Within DFT (r2SCAN), monoclinic RuP₃O₉ (P2₁/c) is found to have an elastic constant (C11) of 125 GPa, an elastic constant (C12) of 24.9 GPa, an elastic constant (C13) of 24.3 GPa, an elastic constant (C22) of 85.5 GPa, an elastic constant (C23) of 18.0 GPa and an elastic constant (C33) of 117 GPa.

monoclinic In₂Te₃ (diindium tritelluride) (Cm) was studied in r2SCAN+rVV10 (remark: elastically unstable), where its elastic constant (C46) equals 3.8 GPa.

Within DFT (r2SCAN), hexagonal CaLaCo₄Si₂ (P-6m2) is found to have an elastic constant (C11) of 232 GPa, an elastic constant (C12) of 92.2 GPa, an elastic constant (C13) of 24.2 GPa, an elastic constant (C33) of 138 GPa and an elastic constant (C44) of 13.7 GPa.

Na2Pb2US6 (C2/m) was studied in r2SCAN+rVV10, where its elastic constant (C46) equals 4.6 GPa.

Within DFT (r2SCAN), rhombohedral Sc₄Co₂CuGa (R-3m) is found to have an elastic constant (C11) of 177 GPa, an elastic constant (C12) of 58.8 GPa, an elastic constant (C13) of 45.5 GPa, an elastic constant (C33) of 189 GPa, an elastic constant (C44) of 51.2 GPa and an elastic constant (C14) of -14.9 GPa.

CaPdIn4 (Cmcm) was studied in DFT (r2SCAN), where its elastic constant (C44) equals 28.0 GPa, its elastic constant (C55) equals 39.5 GPa and its elastic constant (C66) equals 21.8 GPa.

tetragonal Ta₂Fe (I4/mmm) was studied in DFT (r2SCAN), where its elastic constant (C11) equals 332 GPa, its elastic constant (C12) equals 133 GPa, its elastic constant (C13) equals 161 GPa, its elastic constant (C33) equals 288 GPa, its elastic constant (C44) equals 95.7 GPa and its elastic constant (C66) equals 72.6 GPa.

spinel Y₂MgSe₄ was studied in r2SCAN+rVV10, where its elastic constant (C11) equals 76.7 GPa, its elastic constant (C12) equals 48.7 GPa and its elastic constant (C44) equals 27.0 GPa.

Within r2SCAN+rVV10, triclinic C₁₂H₁₂Br₂CdN₂O₂ (P-1) is found to have an elastic constant (C44) of 24.8 GPa, an elastic constant (C55) of 14.6 GPa, an elastic constant (C66) of 9.1 GPa, an elastic constant (C14) of -0.2 GPa, an elastic constant (C15) of -2.5 GPa and an elastic constant (C16) of -0.4 GPa.

Within DFT (r2SCAN), monoclinic Ti₂NiSi₂ (C2/m) is found to have an elastic constant (C44) of 102 GPa, an elastic constant (C55) of 102 GPa, an elastic constant (C66) of 101 GPa, an elastic constant (C15) of 13.5 GPa, an elastic constant (C25) of 6.0 GPa and an elastic constant (C35) of -1.3 GPa.

Within r2SCAN+rVV10, CaY2Te4 (Imma) is found to have an elastic constant (C11) of 74.4 GPa, an elastic constant (C12) of 28.2 GPa, an elastic constant (C13) of 12.6 GPa, an elastic constant (C22) of 62.0 GPa, an elastic constant (C23) of 13.2 GPa and an elastic constant (C33) of 96.4 GPa.

monoclinic Zn₃Al₄Cr₂O₁₂ (C2/m) was studied in r2SCAN+U, where its elastic constant (C11) equals 374 GPa, its elastic constant (C12) equals 106 GPa, its elastic constant (C13) equals 140 GPa, its elastic constant (C22) equals 355 GPa, its elastic constant (C23) equals 149 GPa and its elastic constant (C33) equals 348 GPa.

NpRu2Si2 (I4/mmm) was studied in DFT (r2SCAN), where its elastic constant (C11) equals 270 GPa, its elastic constant (C12) equals 133 GPa, its elastic constant (C13) equals 83.3 GPa, its elastic constant (C33) equals 233 GPa, its elastic constant (C44) equals 76.7 GPa and its elastic constant (C66) equals 128 GPa.

Within DFT (r2SCAN), orthorhombic HoIrGe (Pnma) is found to have an elastic constant (C11) of 234 GPa, an elastic constant (C12) of 75.1 GPa, an elastic constant (C13) of 113 GPa, an elastic constant (C22) of 250 GPa, an elastic constant (C23) of 135 GPa and an elastic constant (C33) of 227 GPa.

monoclinic Y₄Sc₂C₃S₃ (C2/c) was studied in DFT (r2SCAN), where its elastic constant (C44) equals 72.2 GPa, its elastic constant (C55) equals 72.8 GPa, its elastic constant (C66) equals 80.0 GPa, its elastic constant (C15) equals -0.3 GPa, its elastic constant (C25) equals -0.2 GPa and its elastic constant (C35) equals 0.4 GPa.

triclinic C₁₀H₁₅N₃OS (P-1) was studied in r2SCAN+rVV10, where its elastic constant (C24) equals -7.6 GPa, its elastic constant (C25) equals -1.2 GPa, its elastic constant (C26) equals 4.3 GPa, its elastic constant (C34) equals -3.8 GPa, its elastic constant (C35) equals 2.2 GPa and its elastic constant (C36) equals -1.5 GPa.